Calculated properties

The reaction MoO2Cl2 → MoO2Cl* + Cl* at a full inhibitor layer of iodoethane (bound by EtI → C2H5* + I*; 1.7 per nm²), less one molecule per cell, on pristine TiN(100) (A = 1.78 nm² per cell) was studied in rev-vdW-DF2//r²SCAN+rVV10 (remark: not checked against measurements; an unconfirmed saddle; its electronic state is in doubt), where its TS energy relative to separated reactants equals -2.64 eV, its reaction barrier from the adsorbed state equals 1.23 eV and its transition-state energy difference between the inhibited and uninhibited surfaces (inhibited − uninhibited, each at its best site) equals 0.62 eV.
Within ωB97M-V//r²SCAN+rVV10, RuO4 adsorbed on α-cristobalite SiO2(101) surface with 4.9 Si-H groups per nm² (A = 1.63 nm² per cell) (remark: not checked against measurements; a lower, reacted state exists) is found to have a molecular adsorption energy (negative if bound) of -0.32 eV.
Within r²SCAN+rVV10, MoO2Cl2 adsorbed on a full inhibitor layer of 3-hexyne (bound by hexyne + H* → C6H11*; 2.5 per nm²), less one molecule per cell, on amorphous HfO2 with 6.7 OH per nm² (1.19 nm² cell) (remark: one patch of a glass that a learned potential made) is found to have a closest O···Hf contact, O of the molecule to Hf of the surface of 2.29 Å, a closest Mo···O contact, Mo of the molecule to O of the surface of 2.03 Å, a z-position of the precursor Mo relative to the top heavy atom of the undisturbed layer of -2.6 Å and a net charge of the adsorbed molecule by Bader charge analysis of -0.26 e.
The reaction O-H* + InCp → O-In* + CpH (InCp = (cyclopentadienyl)indium) at a full inhibitor layer of aniline (bound by aniline + OH* → C6H6N* + H2O; 4.5 per nm²), less one molecule per cell, on amorphous Al2O3 film surface with an areal OH density of 7.2/nm² (surface cell area 1.11 nm², p = 10 Pa) was studied in transition-state theory on r²SCAN+rVV10 (remark: not checked against measurements; one patch of a glass that a learned potential made; the slab has a lower form; with estimated vibrations), where its activation energy for reaction out of the adsorbed state from the Arrhenius equation at 250 °C equals 0.89 eV, its log10 of the frequency factor for reaction of the adsorbed molecule in s⁻¹ at 250 °C equals 12.3, its decadic logarithm of the rate coefficient in s⁻¹ for reaction out of the adsorbed state at 250 °C equals 3.8, its log10 of the backward rate constant (s⁻¹) at 250 °C equals 0.8 and its log10 of the reaction probability per impingement at T = 250 °C equals -9.1.
Within rev-vdW-DF2//r²SCAN+rVV10, the reaction Mo(CO)2(NO)* + H2 → MoH(CO)2(NO)* + H* (with that H on an atom that held the fragment) on amorphous TiO2 with 4.1 OH per nm², carrying the product of O-H* + Mo(MeCp)(CO)2(NO) → O-Mo(CO)2(NO)* + MeCpH (A = 1.46 nm² per cell) (remark: not checked against measurements; one patch of a glass that a learned potential made) is found to have a reaction barrier from the adsorbed state of 0.97 eV, a TS energy relative to separated reactants of 0.66 eV and a ΔE_rxn (separated reactants → adsorbed products) of -0.21 eV.
Within rev-vdW-DF2//r²SCAN+rVV10, MoF6 adsorbed on a full inhibitor layer of aniline (bound by aniline → C6H6N* + ½ H2; 2.6 per nm²) on clean Mo(110) (A = 1.54 nm² per cell) (remark: not checked against measurements; the adsorbed precursor is ionized, so this holds only at about one per cell) is found to have a molecular adsorption energy (negative if bound) of -1.71 eV.
Within transition-state theory on rev-vdW-DF2//r²SCAN+rVV10, bis(cyclopentadienyl)dimethylhafnium adsorbed on a full inhibitor layer of butanethiol (bound by BuSH → C4H9S* + ½ H2; 6.1 per nm²), less one molecule per cell, on clean W(110) (surface cell area 1.48 nm², p = 10 Pa) (remark: not checked against measurements; the reference layer relaxed to a lower form; with estimated vibrations) is found to have a log10 of the equilibrium site occupancy (fraction of sites) by the intact molecule at 250 °C, neglecting reactions of -9.8.
Within rev-vdW-DF2//r²SCAN+rVV10, the reaction HfCl4 → HfCl3* + Cl* at a full inhibitor layer of 1,2-ethanedithiol (bound by ethanedithiol → C2H5S2* + ½ H2; 3.2 per nm²), less one molecule per cell, on clean Ru(0001) (A = 1.57 nm² per cell) (remark: not checked against measurements; from a constrained structure, not a true saddle) is found to have a TS energy relative to separated reactants of -2.32 eV, a reaction barrier from the adsorbed state of 0.16 eV and a transition-state energy difference between the inhibited and uninhibited surfaces (inhibited − uninhibited, each at its best site) of 0.00 eV.
Within transition-state theory on optB88-vdW//r²SCAN+rVV10, the reaction MoO2(acac)2 → C10H13MoO6* + H* (by C-H scission; MoO2(acac)2 = bis(acetylacetonato)dioxomolybdenum) on clean Cu(111) (surface cell area 1.48 nm², p = 10 Pa) (remark: r2SCAN+rVV10 missed its lab check on sticking probabilities; from a constrained structure, not a true saddle; with estimated vibrations) is found to have an activation energy for reaction out of the adsorbed state from the Arrhenius equation at 250 °C of 0.93 eV, a decadic logarithm of the rate coefficient in s⁻¹ for reaction out of the adsorbed state at 250 °C of 2.5, a log10 of the backward rate constant (s⁻¹) at 250 °C of 5.9 and a log10 of the reaction probability per impingement at T = 250 °C of -1.7.
Within transition-state theory on HSE06-D3(BJ)//r²SCAN+rVV10, the reaction MoOCl3* + H2 → MoHOCl2* + HCl on amorphous WO3 with 4.1 OH/nm² (native-oxide model for W) after O-H* + MoOCl4 → O-MoOCl3* + HCl (surface cell area 1.46 nm², p = 10 Pa) (remark: not checked against measurements; one patch of a glass that a learned potential made; the precursor's own reaction is doubtful; the reference surface relaxed to a lower form) is found to have a log10 of net reaction events per site per second at 150 °C, disregarding competing reactions of -12.3, a log10 of net reaction events per site per second at 250 °C, disregarding competing reactions of -9.5, a log10 of net reaction events per site per second at 350 °C, disregarding competing reactions of -7.6 and a log10 of net reaction events per site per second at 450 °C, disregarding competing reactions of -6.2.
Tricarbonyl(trimethylenemethane)ruthenium adsorbed on a full inhibitor layer of (dimethylamino)trimethylsilane (bound by SiMe3(NMe2) + H* → SiC3H9* + C2H7N; 2.8 per nm²) on hydroxylated (0001) surface of wurtzite ZnO with 5.6 bridging OH groups per nm² (surface cell area 1.44 nm², p = 10 Pa) was studied in transition-state theory on HSE06-D3(BJ)//r²SCAN+rVV10 (remark: not checked against measurements; the polar slab has an unscreened field; with estimated vibrations), where its log10 of the equilibrium site occupancy (fraction of sites) by the intact molecule at 250 °C, neglecting reactions equals -10.5.
The reaction N-H* + Ru(tmm)(CO)3 → N-Ru(CO)3(tmm·H)* (Ru(tmm)(CO)3 = tricarbonyl(trimethylenemethane)ruthenium) at a full inhibitor layer of 1,2-ethanedithiol (bound by ethanedithiol + NH2* → C2H5S2* + NH3; 3.4 per nm²), less one molecule per cell, on amorphous Si3N4 with 4.3 NH2 and 4.3 NH per nm² (1.16 nm² cell) was studied in r²SCAN+rVV10 (remark: not checked against measurements; its edge-sharing tetrahedra may be unusually reactive; one patch of a glass that a learned potential made; the reference layer relaxed to a lower form; the slab has a lower form), where its ΔE_rxn (separated reactants → adsorbed products) equals 0.26 eV.
Within rev-vdW-DF2//r²SCAN+rVV10, the reaction CCTBA → C12H9Co2O6* + H* (by C-H scission; CCTBA = dicobalt hexacarbonyl tert-butylacetylene) on clean Co(0001) (A = 1.47 nm² per cell) (remark: not checked against measurements) is found to have a ΔE_rxn (separated reactants → adsorbed products) of -4.80 eV.
The reaction Ge-H* + MoO2Cl2 → Ge-MoO2Cl* + HCl on Si0.5Ge0.5(100) with Si–Ge dimers each carrying OH on the Si and H on the Ge, the OH alternating sides along the row (A = 1.22 nm² per cell) was studied in optB88-vdW//r²SCAN+rVV10 (remark: not checked against measurements; one random arrangement of the alloy), where its E(separated products) − E(separated reactants), with the surface annealed equals -0.07 eV.
Within transition-state theory on optB88-vdW//r²SCAN+rVV10, MoCl5 adsorbed on Ge(100)-(2×1):H with one H per dimer atom (A = 1.28 nm² per cell) (remark: not checked against measurements; an electron probably moves on adsorption) is found to have an activation energy of non-dissociative desorption at 250 °C (Arrhenius) of 0.96 eV, a base-10 logarithm of the rate constant for desorption of the intact molecule in s⁻¹ at 150 °C of 5.4, a base-10 logarithm of the rate constant for desorption of the intact molecule in s⁻¹ at 250 °C of 7.6, a base-10 logarithm of the rate constant for desorption of the intact molecule in s⁻¹ at 350 °C of 9.1 and a base-10 logarithm of the rate constant for desorption of the intact molecule in s⁻¹ at 450 °C of 10.1.
Within transition-state theory on r²SCAN+rVV10, the reaction O-H* + MoO2Br2 → O-MoO2Br* + HBr on disordered RuO2 layer on Ru(0001), with 3.8 OH per nm² (a model of ruthenium's native oxide) (surface cell area 1.57 nm², p = 10 Pa) (remark: this method missed its lab check on sticking probabilities; includes a change of the surface's moments; one patch of a glass that a learned potential made; the adsorbed molecule has a nearly broken bond; the product isn't quite the equation's) is found to have a log10 of net reaction events per site per second at 150 °C, disregarding competing reactions of -3.5, a log10 of net reaction events per site per second at 250 °C, disregarding competing reactions of 0.3, a log10 of net reaction events per site per second at 350 °C, disregarding competing reactions of 2.8 and a log10 of net reaction events per site per second at 450 °C, disregarding competing reactions of 4.0.
MoO2Cl2 adsorbed on a full inhibitor layer of aniline (bound by aniline → aniline*; 1.3 per nm²) on clean Ir(111) (surface cell area 1.59 nm², p = 10 Pa) was studied in transition-state theory on optB88-vdW//r²SCAN+rVV10 (remark: not checked against measurements; with estimated vibrations), where its log10 of the equilibrium site occupancy (fraction of sites) by the intact molecule at 400 °C, neglecting reactions equals 0.0.